Calculated properties

1. Tl2MnSnTe4 (I-42m), neutral Te-on-Sn antisite, 32-atom cell: DFT-LDA (remark: not the ground state) calculated gap between filled and empty levels 0.095 eV
2. ZnSb2 (P43212), Al substituting for Zn, 1 in 8: PBEsol+D3(BJ) calculated gap between filled and empty levels 0.000 eV
3. laitakarite (Bi4Se3) (R-3m): HSE calculated gap between filled and empty levels 0.000 eV
4. monoclinic Ag2CdGeSe2Te2 (C2), Cu_Ag, 1/8 substitution: PBEsol+D3(BJ) (remark: doubtful: the k-points may have missed a band edge, or a crossing of bands) calculated gap between filled and empty levels 0.045 eV
5. triclinic PbSnS2 (P1), P_S (site 2 of 6), 1/12 substitution: r²SCAN (remark: doubtful: this method may have relaxed the cell to another structure than the given one) calculated gap between filled and empty levels 0.000 eV
6. rhombohedral Al7As2Sb5 (R3m), Ge_Al (site 3 of 7), 1/21 substitution: HSE calculated gap between filled and empty levels 0.000 eV
7. orthorhombic MgZn2S2Se (Imm2), Sb_Mg, 1/9 substitution: GW (G0W0@r2SCAN) calculated gap between filled and empty levels 1.136 eV
8. monoclinic Cu2ZnSiS4 (Pc), Br_S (site 2 of 4), 1/16 substitution: GGA-PBEsol calculated gap between filled and empty levels 0.111 eV